| compound | space group | theory | result |
|---|---|---|---|
| triclinic AgAuF5 | P-1, no. 2 | r2SCAN | elastic constant (C24) 1.3 GPa; elastic constant (C25) -1.4 GPa; elastic constant (C26) 3.0 GPa; elastic constant (C34) 2.5 GPa; elastic constant (C35) -12.6 GPa; elastic constant (C36) -0.7 GPa |
| orthorhombic Ag2CuGeS4 | Pmn2_1, no. 31 | r2SCAN | elastic constant (C11) 88.8 GPa; elastic constant (C12) 56.1 GPa; elastic constant (C13) 38.4 GPa; elastic constant (C22) 98.6 GPa; elastic constant (C23) 57.8 GPa; elastic constant (C33) 120 GPa |
| C20H20CoN6O10 | P-1 | r²SCAN+rVV10 | energy of formation -0.3 eV/atom |
| monoclinic Sc6GeC2S3 | C2/m, no. 12 | r2SCAN | electrons per atom (filled shells, Sc 3d) 1.7; band centre from the Fermi level (filled shells, Sc 3d) -2.85 eV; electrons per atom (filled shells, Ge 4s) 1.4; band centre from the Fermi level (filled shells, Ge 4s) -8.37 eV; electrons per atom (filled shells, Ge 4p) 3.3; band centre from the Fermi level (filled shells, Ge 4p) -1.74 eV |